{"compound": "ZrCl4 on clean RuAl(110)", "system": "adsorbed as the whole molecule, 1.00 per square nanometre", "method": "vdW-DF2", "shortest Zr-Ru bond length between adsorbate and surface [Å]": 2.53}
{"compound": "ZrCl4 adsorption complex on clean Ru(0001)", "system": "adsorbed as the whole molecule, 0.99 per square nanometre", "method": "rev-vdW-DF2", "shortest Zr-Ru bond length between adsorbate and surface [Å]": 2.37}